| crystal | space group | theory | result |
|---|---|---|---|
| cubic mercury beryllium telluride Hg3BeTe4 | P-43m | r²SCAN+rVV10 | square root of the per-axis mean-square displacement (MSD) of Hg at 0 K 0.047 Å; square root of the per-axis mean-square displacement (MSD) of Be at 0 K 0.076 Å; square root of the per-axis mean-square displacement (MSD) of Te at 0 K 0.041 Å |
| orthorhombic SrAl2Se2S2 | Cccm | r²SCAN+rVV10 | square root of the per-axis mean-square displacement (MSD) of Sr at 0 K 0.047 Å; square root of the per-axis mean-square displacement (MSD) of Al at 0 K 0.052 Å; square root of the per-axis mean-square displacement (MSD) of Se at 0 K 0.044 Å; square root of the per-axis mean-square displacement (MSD) of S at 0 K 0.054 Å |
| monoclinic Y2O3 | C2/m | DFT (r2SCAN) | square root of the per-axis mean-square displacement (MSD) of Y at 0 K 0.035 Å; square root of the per-axis mean-square displacement (MSD) of O at 0 K 0.057 Å |
| BaPdSn3 | I4mm | DFT (r2SCAN) | square root of the per-axis mean-square displacement (MSD) of Ba at 0 K 0.041 Å; square root of the per-axis mean-square displacement (MSD) of Pd at 0 K 0.040 Å; square root of the per-axis mean-square displacement (MSD) of Sn at 0 K 0.040 Å |
| triclinic magnesium gold fluoride MgAuF5 | P-1 | DFT (r2SCAN) | square root of the per-axis mean-square displacement (MSD) of Mg at 0 K 0.052 Å; square root of the per-axis mean-square displacement (MSD) of Au at 0 K 0.033 Å; square root of the per-axis mean-square displacement (MSD) of F at 0 K 0.067 Å |
| tetragonal ordered Hg0.5Zn0.5Se | I-42d | r²SCAN+rVV10 | square root of the per-axis mean-square displacement (MSD) of Hg at 0 K 0.047 Å; square root of the per-axis mean-square displacement (MSD) of Zn at 0 K 0.050 Å; square root of the per-axis mean-square displacement (MSD) of Se at 0 K 0.044 Å |
| rocksalt scandium nitride | Fm-3m | DFT (r2SCAN) | square root of the per-axis mean-square displacement (MSD) of Sc at 0 K 0.038 Å; square root of the per-axis mean-square displacement (MSD) of N at 0 K 0.052 Å |
| monoclinic CuV(PO4)2 | P21/m | DFT (r2SCAN) | square root of the per-axis mean-square displacement (MSD) of Cu at 0 K 0.045 Å; square root of the per-axis mean-square displacement (MSD) of V at 0 K 0.038 Å; square root of the per-axis mean-square displacement (MSD) of P at 0 K 0.040 Å; square root of the per-axis mean-square displacement (MSD) of O at 0 K 0.056 Å |
| Rb7NaSi8 | Pa-3 | DFT (r2SCAN) | square root of the per-axis mean-square displacement (MSD) of Rb at 0 K 0.062 Å; square root of the per-axis mean-square displacement (MSD) of Na at 0 K 0.075 Å; square root of the per-axis mean-square displacement (MSD) of Si at 0 K 0.064 Å |
| monoclinic barium zinc phosphide Ba3Zn2P4 | C2/m | r²SCAN+rVV10 | square root of the per-axis mean-square displacement (MSD) of Ba at 0 K 0.039 Å; square root of the per-axis mean-square displacement (MSD) of Zn at 0 K 0.047 Å; square root of the per-axis mean-square displacement (MSD) of P at 0 K 0.054 Å |
| ZnSiO3 | Pbca | DFT (r2SCAN) | square root of the per-axis mean-square displacement (MSD) of Zn at 0 K 0.044 Å; square root of the per-axis mean-square displacement (MSD) of Si at 0 K 0.041 Å; square root of the per-axis mean-square displacement (MSD) of O at 0 K 0.057 Å |
| orthorhombic ErAsSe | Pnma | DFT (r2SCAN) | square root of the per-axis mean-square displacement (MSD) of Er at 0 K 0.033 Å; square root of the per-axis mean-square displacement (MSD) of As at 0 K 0.041 Å; square root of the per-axis mean-square displacement (MSD) of Se at 0 K 0.039 Å |
| orthorhombic Mn2(HPO3)F2 | Pnma | r²SCAN+U | square root of the per-axis mean-square displacement (MSD) of Mn at 0 K 0.045 Å; square root of the per-axis mean-square displacement (MSD) of H at 0 K 0.130 Å; square root of the per-axis mean-square displacement (MSD) of P at 0 K 0.045 Å; square root of the per-axis mean-square displacement (MSD) of O at 0 K 0.061 Å; square root of the per-axis mean-square displacement (MSD) of F at 0 K 0.065 Å |
| Cd4Be3Si3O12Te | P-43n | DFT (r2SCAN) | square root of the per-axis mean-square displacement (MSD) of Cd at 0 K 0.040 Å; square root of the per-axis mean-square displacement (MSD) of Be at 0 K 0.059 Å; square root of the per-axis mean-square displacement (MSD) of Si at 0 K 0.041 Å; square root of the per-axis mean-square displacement (MSD) of O at 0 K 0.057 Å; square root of the per-axis mean-square displacement (MSD) of Te at 0 K 0.039 Å |
| orthorhombic hafnium vanadium phosphide HfVP | Pnma | DFT (r2SCAN) | square root of the per-axis mean-square displacement (MSD) of Hf at 0 K 0.027 Å; square root of the per-axis mean-square displacement (MSD) of V at 0 K 0.037 Å; square root of the per-axis mean-square displacement (MSD) of P at 0 K 0.042 Å |
| trigonal barium nickel tantalate (Ba3NiTa2O9) | P-3m1 | r²SCAN+U | square root of the per-axis mean-square displacement (MSD) of Ba at 0 K 0.035 Å; square root of the per-axis mean-square displacement (MSD) of Ni at 0 K 0.039 Å; square root of the per-axis mean-square displacement (MSD) of Ta at 0 K 0.026 Å; square root of the per-axis mean-square displacement (MSD) of O at 0 K 0.057 Å |
| InHfTaO6 | P-31c | DFT (r2SCAN) | square root of the per-axis mean-square displacement (MSD) of In at 0 K 0.033 Å; square root of the per-axis mean-square displacement (MSD) of Hf at 0 K 0.029 Å; square root of the per-axis mean-square displacement (MSD) of Ta at 0 K 0.028 Å; square root of the per-axis mean-square displacement (MSD) of O at 0 K 0.053 Å |
| Cu2GaAlS4 | I-42m | DFT (r2SCAN) | square root of the per-axis mean-square displacement (MSD) of Cu at 0 K 0.052 Å; square root of the per-axis mean-square displacement (MSD) of Ga at 0 K 0.043 Å; square root of the per-axis mean-square displacement (MSD) of Al at 0 K 0.051 Å; square root of the per-axis mean-square displacement (MSD) of S at 0 K 0.049 Å |
| trigonal calcium platinum iridium oxide CaPtIrO6 | P-31c | DFT (r2SCAN) | square root of the per-axis mean-square displacement (MSD) of Ca at 0 K 0.048 Å; square root of the per-axis mean-square displacement (MSD) of Pt at 0 K 0.027 Å; square root of the per-axis mean-square displacement (MSD) of Ir at 0 K 0.027 Å; square root of the per-axis mean-square displacement (MSD) of O at 0 K 0.054 Å |
| hexagonal scandium gold germanide ScAuGe | P63mc | DFT (r2SCAN) | square root of the per-axis mean-square displacement (MSD) of Sc at 0 K 0.047 Å; square root of the per-axis mean-square displacement (MSD) of Au at 0 K 0.035 Å; square root of the per-axis mean-square displacement (MSD) of Ge at 0 K 0.040 Å |
| ZrCr2 | Cmcm | DFT (r2SCAN) | square root of the per-axis mean-square displacement (MSD) of Zr at 0 K 0.039 Å; square root of the per-axis mean-square displacement (MSD) of Cr at 0 K 0.044 Å |
| monoclinic calcium manganese oxide Ca5MnO6 | C2/m | r²SCAN+U | square root of the per-axis mean-square displacement (MSD) of Ca at 0 K 0.044 Å; square root of the per-axis mean-square displacement (MSD) of Mn at 0 K 0.048 Å; square root of the per-axis mean-square displacement (MSD) of O at 0 K 0.058 Å |
| orthorhombic sodium cadmium vanadium oxide NaCdVO4 | Cmcm | DFT (r2SCAN) | square root of the per-axis mean-square displacement (MSD) of Na at 0 K 0.075 Å; square root of the per-axis mean-square displacement (MSD) of Cd at 0 K 0.039 Å; square root of the per-axis mean-square displacement (MSD) of V at 0 K 0.039 Å; square root of the per-axis mean-square displacement (MSD) of O at 0 K 0.064 Å |
| rhombohedral FrGeCl3 | R3m | r²SCAN+rVV10 | square root of the per-axis mean-square displacement (MSD) of Fr at 0 K 0.049 Å; square root of the per-axis mean-square displacement (MSD) of Ge at 0 K 0.049 Å; square root of the per-axis mean-square displacement (MSD) of Cl at 0 K 0.072 Å |
| hexagonal barium copper arsenide BaCuAs | P63/mmc | r²SCAN+rVV10 | square root of the per-axis mean-square displacement (MSD) of Ba at 0 K 0.039 Å; square root of the per-axis mean-square displacement (MSD) of Cu at 0 K 0.048 Å; square root of the per-axis mean-square displacement (MSD) of As at 0 K 0.042 Å |
| tetragonal magnesium cadmium zinc selenide MgCd2ZnSe4 | I-4 | r²SCAN+rVV10 | square root of the per-axis mean-square displacement (MSD) of Mg at 0 K 0.060 Å; square root of the per-axis mean-square displacement (MSD) of Cd at 0 K 0.047 Å; square root of the per-axis mean-square displacement (MSD) of Zn at 0 K 0.050 Å; square root of the per-axis mean-square displacement (MSD) of Se at 0 K 0.045 Å |
| monoclinic barium hafnium vanadium oxide Ba3HfV2O9 | C2 | r²SCAN+U | square root of the per-axis mean-square displacement (MSD) of Ba at 0 K 0.034 Å; square root of the per-axis mean-square displacement (MSD) of Hf at 0 K 0.027 Å; square root of the per-axis mean-square displacement (MSD) of V at 0 K 0.037 Å; square root of the per-axis mean-square displacement (MSD) of O at 0 K 0.057 Å |
| orthorhombic strontium manganese arsenide Sr3MnAs3 | Pnma | r²SCAN+rVV10 | square root of the per-axis mean-square displacement (MSD) of Sr at 0 K 0.045 Å; square root of the per-axis mean-square displacement (MSD) of Mn at 0 K 0.047 Å; square root of the per-axis mean-square displacement (MSD) of As at 0 K 0.045 Å |
| α-potassium holmium double tungstate | - | DFT (r2SCAN) | square root of the per-axis mean-square displacement (MSD) of K at 0 K 0.060 Å; square root of the per-axis mean-square displacement (MSD) of Ho at 0 K 0.031 Å; square root of the per-axis mean-square displacement (MSD) of W at 0 K 0.027 Å; square root of the per-axis mean-square displacement (MSD) of O at 0 K 0.057 Å |
| orthorhombic magnesium zinc palladium oxide MgZnPdO4 | Imma | DFT (r2SCAN) | square root of the per-axis mean-square displacement (MSD) of Mg at 0 K 0.048 Å; square root of the per-axis mean-square displacement (MSD) of Zn at 0 K 0.041 Å; square root of the per-axis mean-square displacement (MSD) of Pd at 0 K 0.029 Å; square root of the per-axis mean-square displacement (MSD) of O at 0 K 0.051 Å |
| orthorhombic tantalum sulfide Ta3S2 | Aem2 | DFT (r2SCAN) | square root of the per-axis mean-square displacement (MSD) of Ta at 0 K 0.027 Å; square root of the per-axis mean-square displacement (MSD) of S at 0 K 0.044 Å |
| orthorhombic barium scandium indium sulfide Ba2ScInS5 | Cmc21 | r²SCAN+rVV10 | square root of the per-axis mean-square displacement (MSD) of Ba at 0 K 0.039 Å; square root of the per-axis mean-square displacement (MSD) of Sc at 0 K 0.048 Å; square root of the per-axis mean-square displacement (MSD) of In at 0 K 0.041 Å; square root of the per-axis mean-square displacement (MSD) of S at 0 K 0.054 Å |